Simulation summary

NaCl (space group Fm-3m), in tension along [100], other stresses relaxed by r²SCAN -> stiffness of the softest long-wavelength acoustic wave (at 9.4% tensile strain) 8.4 GPa, stiffness of the softest long-wavelength acoustic wave (at 10% tensile strain) 7.5 GPa
the reaction TiI4* → TiI3* + I* on Si-terminated C54-TiSi2(111) precovered with 5.9 I per nm², 1.36 nm² cell by r2SCAN+rVV10//rev-vdW-DF2 (remark: the same calculation in rev-vdW-DF2 missed its lab check on clean surfaces' barriers; the layer has a lower arrangement that the search missed; the surface itself rearranges; only an estimate, as no saddle converged) -> activation barrier from the adsorbed reactant 2.81 eV, energy of the transition state relative to the gas-phase reactant 2.20 eV
Cl-covered monoclinic HfO₂(1̄11), 9.2 Cl atoms/nm², ligand transfer Cl* + Zn(CH3)2 → CH3* + ZnCl(CH3), which hands CH3 to a top Hf atom (originally bonded to 4 O and 3 Cl), simulation cell with a 1.31 nm² cross-section parallel to the surface by transition-state theory on rev-vdW-DF2//r2SCAN+rVV10 (remark: r2SCAN+rVV10 missed its lab check on barriers; includes the strain of a crowded layer; the products lie above the transition state) -> log10 of the rate of crossing the barrier in s⁻¹ (from the gas at 1 Torr, per free site, 150 °C) -8.8, log10 of the rate of crossing the barrier in s⁻¹ (from the gas at 1 Torr, per free site, 250 °C) -7.0, log10 of the rate of crossing the barrier in s⁻¹ (from the gas at 1 Torr, per free site, 350 °C) -5.7, log10 of the rate constant of crossing the barrier in s⁻¹ (from the adsorbed state, 150 °C) -0.9, log10 of the rate constant of crossing the barrier in s⁻¹ (from the adsorbed state, 250 °C) 1.4, log10 of the rate constant of crossing the barrier in s⁻¹ (from the adsorbed state, 350 °C) 3.0
amorphous Ga-Zn-O with Ga:Zn = 1:1, O atom (bonded to 2 Ga and 1 Zn at 1.84 to 1.97 Å) (the lower in coupling of 2 such), defect-free quenched configuration #3 by HSE06 on r2SCAN geometries (remark: such values missed their lab check; a learned potential made the glass) -> quadrupole coupling C_Q of ¹⁷O 6.18 MHz
GaN(0001̄) with adsorbed H, neutral B atom on Ga's site, fractional H surface coverage 0.75, slab supercell with 1.05 nm² surface area per side by ωB97M-V//r2SCAN+rVV10 (remark: r2SCAN+rVV10 missed its lab check) -> segregation energy from the sixth atomic layer to the second atomic layer (negative if favourable) -0.88 eV, segregation energy from the sixth atomic layer to the fourth atomic layer (negative if favourable) -0.08 eV
alpha-GaN, lithium-on-gallium substitution neighboring fluorine at an interstitial site, net magnetization 0 μB (q = +1), 1 μB (q = 0) by r²SCAN (remark: the same atoms are lower as another defect; the spin is unsure; may be a broken-symmetry spin state; one charge would lose its carrier to a band; such values missed their lab check) -> effective phonon energy (charge +1, along the +1/0 configuration coordinate) 24 meV, relaxation energy (charge 0, from the geometry of charge +1) 0.48 eV, Huang Rhys factor (charge 0, from the geometry of charge +1) 14, effective phonon energy (charge 0, along the +1/0 configuration coordinate) 27 meV
hydroxylated α-cristobalite SiO₂(101) (single silanols, 4.9 OH/nm²), reaction O-Al(NMe2)2* + H2O → O-Al(NMe2)(OH)* + HNMe2 (co-reactant's ligand exchange; following O-H* + Al(NMe2)3 → O-Al(NMe2)2* + HNMe2; the grafted Al is bonded to one O and one OH of the surface), calculated in a cell of 1.63 square nanometers by r2SCAN+rVV10 (remark: other bonds change too) -> zero-point correction to the reaction energy (from the separated reactants to the separated products) 0.09 eV
a-In–Ga–Zn–O with cation ratio In:Ga:Zn = 4:1:1, O atom (neighbours In at 2.23 Å (which has 6 O), In at 2.23 Å (6 O), In at 2.23 Å (6 O)), quenched structure 7, no defects, broadening of 1 eV, energy axis shifted so the ZnO peak matches experiment by r2SCAN with a full core hole (remark: such values missed their lab check; a learned potential made the glass) -> onset of the O K-edge absorption (where the cross-section reaches 0.25 Mb) 530.90 eV, centroid of the O K-edge absorption (over 528 to 548 eV) 537.66 eV, peak energy of the O K-edge absorption (1st of 3 peaks) 532.7 eV, peak energy of the O K-edge absorption (2nd of 3 peaks) 535.5 eV, peak energy of the O K-edge absorption (3rd of 3 peaks) 539.4 eV
an extra Pt atom in amorphous Hf41Si11N48, relaxed from the largest voids, mean over sites by RPBE on r2SCAN geometries (remark: the same calculation in r2SCAN missed its lab check; a learned potential made the glass; single hops understate the barrier to diffusion) -> barrier of the easiest single hop 1.26 eV, solution energy at the easiest hop's saddle (against bulk Pt) 0.50 eV
normal As-As bond with an extra H atom near the Al₂O₃/In₀.₅Ga₀.₅As(001) interface with As termination, in In₀.₅Ga₀.₅As, 1.2 Å from the lower As-terminated In₀.₅Ga₀.₅As(001)/Al₂O₃ interface (no. 2) by HISS (remark: one site in one model; a lower state of another sort isn't counted; the passivant doesn't stay bonded at the defect; not checked against measurements) -> binding energy (positive if bound) relative to a free H atom (Fermi level at the VBM of In0.5Ga0.5As) 3.20 eV, binding energy (positive if bound) relative to a free H atom (Fermi level at mid-gap of In0.5Ga0.5As) 2.78 eV
C-substituted BAs (F-43m, B-site dopant fraction 6.25%, dopant concentration 2.3×10²¹ cm⁻³), periodically doped with neutral impurities, r2SCAN cell parameters from before doping, excluding SOC by LAK on r2SCAN geometries (remark: not checked against measurements; the band is ill-defined at some k-points; the mass is rough, as the band is strongly mixed) -> band velocity relative to the undoped band's (corrected for the array's band folding, at the Fermi surface) 0.89
freestanding (1̄11)-oriented monoclinic Hf₀.₅Zr₀.₅O₂ (P21/c) thin film with a thickness of 6 cation layers, Hf/Zr alternating plane by plane, clean surfaces, 1 substitutional Ca at Hf sites with 1 O vacancy in a 44 Å² lateral cell, dopants in the surface cation layer by PBEsol on r2SCAN+rVV10 geometries (remark: not checked against measurements) -> solution energy (taking up rock-salt CaO and giving off monoclinic HfO2) -0.607 eV per Ca, change on doping in the vacuum-level step (face near the dopants minus far face) -0.81 eV
the aqueous oxidation of the Si-Si bond of SiF3-SiH2SiH3 (a cluster model of silicon) by H2O2, 3 further explicit waters, etchant at 1 mol/L, multistep oxidation by ωB97M-V/SMD//B3LYP-D4 (remark: this method missed its lab check) -> gas-phase electronic part of the Gibbs energy barrier at 25 °C -15.8 kJ/mol, continuum solvation part of the Gibbs energy barrier at 25 °C 18.6 kJ/mol, zero-point part of the Gibbs energy barrier at 25 °C 1.1 kJ/mol, thermal enthalpy part of the Gibbs energy barrier at 25 °C -1.4 kJ/mol, entropic (-TΔS) part of the Gibbs energy barrier at 25 °C 56.1 kJ/mol
hydroxylated wurtzite ZnO(0001), with 5.6 bridging OH per nm², C atom (in C9H21O3Ti; bonded to H, O and 2 C; C-O 1.43 Å, C-C 1.52 Å) of the adsorbed product of the step O-H* + Ti(OiPr)4 → O-Ti(OiPr)3* + iPrOH, coverage 0.92 per nm² by r2SCAN on r2SCAN+rVV10 geometries (remark: the slab has an unscreened polarization field; the product may have lower forms) -> Bader charge of C (ground state) 0.57 e, Bader charge of C (with the core hole, counting its charge) -0.54 e, adsorbate's gain of Bader electrons with the core hole (which overstates the charge transfer) 0.16
Al(CH₃)Cl₂ + HCl → AlCl₃ + CH₄ (gas-phase protonolysis) by transition-state theory with Eckart tunneling on PW6B95-D3(BJ)//ωB97X-D3(BJ) (remark: the same calculation in ωB97M-V missed its lab check on rates) -> log10 of the rate constant in cm³ molecule⁻¹ s⁻¹ (100 °C, high-pressure limit) -15.4, log10 of the rate constant in cm³ molecule⁻¹ s⁻¹ (200 °C, high-pressure limit) -15.0, log10 of the rate constant in cm³ molecule⁻¹ s⁻¹ (300 °C, high-pressure limit) -14.7, log10 of the rate constant in cm³ molecule⁻¹ s⁻¹ (400 °C, high-pressure limit) -14.4
ZrF₄ in its bulk form (space group C2/c), etch reaction ZrF4(s) + NMe3(g) → ZrF4(NMe3)(g) by ωB97M-V//r2SCAN+rVV10 (remark: only r2SCAN+rVV10 has a lab check's verdict) -> overall reaction energy per atom removed 1.40 eV